DFT results

At the RPBE//rev-vdW-DF2 level, the reaction SiH3CH3* → CH3* + SiH3* on Si-terminated CoSi2(111) precovered with 4.0 (Cp) per nm² (1.49 nm² cell) (remark: the layer has a lower arrangement that the search missed; the barrier may be too high, as the path starts above the reactants' lowest state; a structure isn't fully relaxed; the barrier may be too low, as DFT didn't follow the whole path) shows an Ea,app (from the gas-phase reactant) of 3.29 eV.

At the optB88-vdW//rev-vdW-DF2 level, the reaction CH3CH2I* → CH2CH2I* + H* on Mo(110) precovered with 1.8 CH2CHCHCH2 per nm² (1.12 nm² cell) (remark: the same calculation in rev-vdW-DF2 missed its lab check on clean surfaces' barriers; the layer has a lower arrangement that the search missed; any barrier to entering the layer is left out; the saddle is mainly another motion than the bond's breaking; further bonds break past the saddle) shows an Ea,app (from the gas-phase reactant) of -1.13 eV.

According to RPBE//rev-vdW-DF2, loss of CH3 from adsorbed Ti(CH3)Cl3, giving TiCl3* and CH3*, on Al-terminated Al3Ti(110) already carrying 7.1 CH3 per nm² (slab area 1.4 × 10⁻¹⁴ cm² per cell) (remark: the layer has a lower arrangement that the search missed; the saddle has no imaginary mode on a rigid slab; the program warned about an electronic state; the search may have missed a lower arrangement of the layer; the layer is metastable; a lower path may have been missed) has an Ea,app (from the gas-phase reactant) of 2.28 eV.

At the optB88-vdW//rev-vdW-DF2 level, the elementary step Si2Cl6* → 2 SiCl3* on a NbSi2(10-12) slab with Si termination and 3.3 N(CH3)2/nm² precoverage (slab area 1.53 × 10⁻¹⁴ cm² per cell) (remark: the same calculation in rev-vdW-DF2 missed its lab check on clean surfaces' barriers; the surface itself rearranges; the layer rearranges into a higher form than its reference, and a lower one may exist; the search may have missed a lower arrangement of the layer; a lower path, on which other bonds change too, may exist; only an estimate, as no saddle converged) shows an Ea,app (from the gas-phase reactant) of 1.14 eV.

According to rev-vdW-DF2, the reaction Rh(acac)(cod)* → Rh(cod)* + acac* on Rh(211) precovered with 11.2 H per nm² (1.78 nm² cell, acac: acetylacetonate, cod: 1,5-cyclooctadiene) (remark: this method missed its lab check on clean surfaces' barriers; any barrier to entering the layer is left out; only an estimate, as no saddle converged) has an Ea,app (from the gas-phase reactant) of -1.94 eV.

According to RPBE//rev-vdW-DF2, the reaction [CH3][N]1[SiH]2[N]([CH3])[C]12[CH3]* → [CH3][N]1[Si]2[N]([CH3])[C]12[CH3]* + H* on Ni/Si-terminated NiSi(010) (axes b < a < c) (remark: it probably has a faster way to split; the top lies below the separated reactants or products) has an Ea,app (from the gas-phase reactant) of -1.68 eV.

At the optB88-vdW//rev-vdW-DF2 level, the reaction Si2Cl6* → 2 SiCl3* on Si-terminated tetragonal MoSi2(112) precovered with 3.2 PF3 per nm² (slab area 1.24 × 10⁻¹⁴ cm² per cell) (remark: the same calculation in rev-vdW-DF2 missed its lab check on clean surfaces' barriers; a lower path may have been missed; only an estimate, as no saddle converged) shows an Ea,app (from the gas-phase reactant) of -0.41 eV.

At the RPBE//rev-vdW-DF2 level, the cleavage of CH3CH2OH* into CH3CH2O* and H* on the (111) face of iridium predosed with 2.5 Me-amd per square nanometre (1.61 nm² cell, Me-amd: N,N'-dimethylacetamidinate) (remark: any barrier to entering the layer is left out) shows an Ea,app (from the gas-phase reactant) of 0.97 eV.

According to r²SCAN+rVV10//rev-vdW-DF2, the surface reaction SiH2I2* → SiHI2* + H* on the (100) face of δ-Ni2Si (lattice axes ordered b < a < c) with Ni termination and 22.9 preadsorbed Ni per nm² (slab area 1.05 × 10⁻¹⁴ cm² per cell) (remark: the same calculation in rev-vdW-DF2 missed its lab check on clean surfaces' barriers; may include the slab's own magnetism; the saddle is mainly another motion than the bond's breaking; further bonds break past the saddle) has an Ea,app (from the gas-phase reactant) of -1.51 eV.

According to RPBE//rev-vdW-DF2, N2H4* dissociation to NH2NH* and H* on the PhEt-covered Ru(10-15) surface (1.8 PhEt/nm²) (1.69 nm² cell, PhEt: ethylbenzene) (remark: any barrier to entering the layer is left out) has an Ea,app (from the gas-phase reactant) of 0.02 eV.

According to rev-vdW-DF2, the reaction Ni(CH2CHCH2)(Cp)* → Ni(cyclo[CCHCHCHCH])(CH2CHCH2)* + H* on Al/Ni-terminated NiAl(110) precovered with 22.4 Ni per nm² (0.94 nm² cell) (remark: this method missed its lab check on clean surfaces' barriers; the barrier may be too high, as the path starts above the reactants' lowest state; only an estimate, as no saddle converged) has an Ea,app (from the gas-phase reactant) of -2.15 eV.

According to RPBE//rev-vdW-DF2, the surface reaction HI(a) → H(a) + I(a) over Si-terminated Mo3Si(110) precovered by I at 6.7 per nm² (slab area 1.35 × 10⁻¹⁴ cm² per cell) (remark: any barrier to entering the layer is left out) has an Ea,app (from the gas-phase reactant) of 0.95 eV.

According to r²SCAN+rVV10//rev-vdW-DF2, the reaction Al(CH3)2Cl* → Al(CH3)Cl* + CH3* on Al-terminated θ-CuAl2(001) precovered with 3.8 (Cp) per nm² (slab area 1.83 × 10⁻¹⁴ cm² per cell) (remark: the same calculation in rev-vdW-DF2 missed its lab check on clean surfaces' barriers; the barrier may be far too high, as the path may not begin at the reactant's lowest pose; the layer rearranges into a higher form than its reference, and a lower one may exist; the search may have missed a lower arrangement of the layer) has an Ea,app (from the gas-phase reactant) of 0.64 eV.

According to optB88-vdW//rev-vdW-DF2, SiH2Cl2* ⟶ SiHCl2* + H* on a 5.1 nm⁻² F-precovered, Si-terminated PtSi(011) surface (b < a < c) (slab area 1.58 × 10⁻¹⁴ cm² per cell) (remark: the same calculation in rev-vdW-DF2 missed its lab check on clean surfaces' barriers; any barrier to entering the layer is left out) has an Ea,app (from the gas-phase reactant) of 0.11 eV.

At the optB88-vdW//rev-vdW-DF2 level, Mo(C6H6)2* → Mo(C6H6)* + C6H6* on the Mo/N-terminated β-Mo2N(001) surface (remark: the same calculation in rev-vdW-DF2 missed its lab check; the path may rise further; a lower path, on which other bonds change too, may exist; only an estimate, as no saddle converged) shows an Ea,app (from the gas-phase reactant) of -0.42 eV.

At the rev-vdW-DF2 level, the reaction Ru(acac)2(CO)2* → Ru(acac)(CO)2* + acac* on Al-terminated RuAl(100) precovered with 14.9 Al per nm² (1.61 nm² cell, acac: acetylacetonate) (remark: this method missed its lab check on clean surfaces' barriers; the layer is metastable; DFT didn't follow the whole path) shows an Ea,app (from the gas-phase reactant) of -1.11 eV.